Simulation summary

Within WC, AgTlI2 in I4/mcm is found to have a ΔEf of -0.5 eV per atom.
Within hybrid DFT (HSE06), zinc-blende Si0.5Ge0.5 is found to have a theoretical E_gap of 1.2 eV. Experimentally, Si0.5Ge0.5 (alloy, amorphous) has an optical gap of 1.45 eV (film, hydrogenated a-Si,Ge:H, about 50 at.% Ge, glow discharge, Tauc plot).
a PtSeTe(11-20) slab in P3m1 (5.9 Å film) was studied in DFT-PBE, where its surface energy σ equals 0.7 J/m^2.
Within PBE+D3(BJ), MgZnSSe in I2_12_12_1 (remark: doubtful: the cell isn't fully relaxed) is found to have an enthalpy of mixing ΔH_mix from the P-4m2 end members Zn2SSe and Mg2SSe of 13.97 meV/atom.
Within DFT-PBE, a neutral missing Sn atom (v_{Sn}) (7-fold site) in Ni3PSn2Cl in R3m (28-atom cell) is found to have a mean density of states in a window of roughly ±0.4 eV centred on EF of 0.559 states/eV per atom.
Within SevenNet-0 (machine-learned potential), Cs3KP2O6F2 in Pmn2_1 is found to have a G_VRH of 9.58 GPa, an isotropic Young's modulus in the Voigt–Reuss–Hill (VRH) scheme of 24.99 GPa, a highest zone-center phonon frequency of the computed cell of 1116 1/cm, an enthalpy of mixing ΔH_mix from the Pnma end members K2PO3F and Cs2PO3F of 5.041 meV/atom, an isotropic Poisson ratio (VRH) of 0.304 and a polycrystalline longitudinal sound velocity of 3.067 km s⁻¹.
KH2OBr2Cl in Pc was studied in MACE-MPA-0 (machine-learned potential), where its bulk elastic modulus equals 6 GPa.
Within MACE-MPA-0 (machine-learned potential), a Sn substitutional on In (Sn_{In}) in InAlS3 in R3c (1 in 6) is found to have a substitution energy of 0.7 eV.
Within DFT (LDA), an ordered Sb2S1.5Te1.5(010) slab in C2/m (4.1 Å film) is found to have a theoretical E_gap of 1.3 eV.
Within DFT (r2SCAN), a neutral missing Th atom (v_{Th}) in cotunnite-type thorium dioxide (24-atom cell) is found to have a M_tot per cell of 4 Bohr magnetons and a largest on-site spin moment of 0.868 Bohr magnetons.
a bcc tungsten(110) slab (8.9 Å film) was studied in DFT-PBEsol, where its E_vac − EF equals 4.9 eV. Experimentally, it has a work function of 5.3 eV (single crystal, (110) face, approximate consensus of macroscopic specimens).
a TaNb2(001) slab in Fmmm (14.0 Å film) was studied in DFT-PBE, where its surface energy σ equals 2.0 J/m^2.
an ordered Cd0.5Zn0.5S(11-20) slab in R3m (8.0 Å film) was studied in DFT-PBE, where its E_vac − E_VBM equals 6.1 eV.
a GeSi3C3Sn(11-20) slab in P3m1 (8.4 Å film) was studied in DFT (r2SCAN), where its mean density of states in a window of roughly ±0.2 eV centred on EF equals 0.202 states/eV per atom.
The (0001) surface of trigonal Te in P3121 (8.0 Å film) was studied in DFT-PBEsol, where its surface energy σ equals 0.7 J/m^2.
a PtAgCu2(110) slab in Pmm2 (4.4 Å film) was studied in WC, where its E_vac − EF equals 5.1 eV.